DFT results

## gallium zinc oxide (amorphous, 1 Ga per 1 Zn), O atom (neighbours Ga at 1.93 Å (which has 4 O), Ga at 1.94 Å (4 O), Ga at 1.97 Å (4 O), Zn at 2.20 Å (4 O); 1.89 Å from the defect) at an O vacancy (charge +2; the missing O was bonded to 2 Ga and 1 Zn; nearest metals Ga at 1.7 Å, Ga at 2.0 Å, Zn at 2.3 Å, Ga at 2.6 Å and Ga at 2.7 Å), 1 eV broadening, energies calibrated against the measured ZnO peak
LAK with a full core hole on r2SCAN geometries results
remark: such values missed their lab check; a learned potential made the glass
E<sub>onset</sub> (O K-edge, σ = 0.25 Mb): 533.20 eV
intensity-weighted mean energy of the O K-edge absorption (528–548 eV): 538.62 eV
location of the 1st of 3 maxima in the O K-edge absorption cross-section: 534.9 eV
position of the 2nd of 3 oxygen K-edge absorption peaks: 538.2 eV
O K-edge absorption peak energy (3rd of 3 peaks): 542.5 eV

## monoclinic zirconia, hafnium–hafnium defect pair (Hf<sub>Zr</sub>–Hf<sub>Zr</sub>), charge 0, atom: Hf with 7 O at 2.04 to 2.25 Å, part of the defect
r2SCAN results
ground-state q<sub>Bader</sub>(Hf): 2.65 e

## C on Si's site near the interface of SiO2 on 4H-SiC(11-20), 2.1 Å into the amorphous SiO2 from interface 2, at a site bonded to 4 O
r2SCAN results
remark: one site in one model; includes a wider rearrangement of the stack; its rebonding leaves an atom further out short of a bond; involves a charge that breaks a bond of the interface's own; not converged with the cell's size; its depth differs with its charge; the same calculation in HSE06 missed its lab check
position of the -1/-2 charge transition level relative to the valence-band maximum of 4H-SiC: 1.83 eV

## HCl-exposed β-Si<sub>3</sub>N<sub>4</sub>(0001) with 6.0 OH/nm² and 6.0 NH/nm², after 5.3 HCl/nm² had adsorbed, removal of one surface atom as SiCl4(g), surface unit cell of 1.50 nm²
HSE06//r2SCAN+rVV10 results
remark: not checked against measurements; a rebuilt layer, which a real surface needn't reach; an upper bound; the starting surface has a lower form
ΔE<sub>rem</sub> (minimum over sites found, any ligands supplied by the surface): 4.13 eV

## (111)-oriented germanium in which every top surface atom carries one H atom, etch step (*Ge)GeBr3 + Br2(g) → *GeBr + GeBr4(g) (Br2 breaking the last Ge-Ge back bond), 1.25 nm² supercell
r2SCAN+rVV10 results
change in zero-point energy from isolated reactants to isolated products: 0.02 eV

## aqueous H<sub>3</sub>PO<sub>4</sub> cleavage of the Si-O bond of Si(CH<sub>3</sub>)<sub>2</sub>-O in the ring cluster Si(CH<sub>3</sub>)<sub>2</sub>O(SiH<sub>2</sub>O) (model of a low-k organosilicate dielectric), with 3 extra explicit water molecules and 1 M etchant, via an associative route
PBE0-D3(BJ)/SMD//B3LYP-D4 results
remark: this method missed its lab check
free energy of activation ΔG<sub>act</sub> (25 °C, max. rise from reactants or any prior minimum): 51.5 kJ mol⁻¹
base-10 logarithm of the per-bond Eyring rate in s⁻¹ at 25 °C and an etchant concentration of 1 mol L⁻¹: 3.8

## V_O+H complex in a-InGeO with In:Ge = 5:1, E<sub>F</sub> at the CBM, chemical potentials referenced to ½O<sub>2</sub> and ½H<sub>2</sub>
r2SCAN results
remark: a learned potential made the glass; not checked against measurements
site-to-site variation (standard deviation) of ΔH<sub>f</sub> for the defect with charge +1: 0.22 eV

## wurtzite gallium nitride (space group P6<sub>3</sub>mc), indium–hydrogen defect pair (In<sub>Ga</sub>–H<sub>i</sub>), spin state with total moment 1 μB for defect charge 0 and 0 μB for defect charge -1, metastable form of the defect at charge 0
HSE06 results
remark: one charge is never the lowest (negative U); the pair isn't bound at some charges
total mass-weighted distortion ΔQ (0/-1): 2.02 amu^½ Å
maximum displacement of any atom between the q = 0 and q = -1 geometries: 0.24 angstrom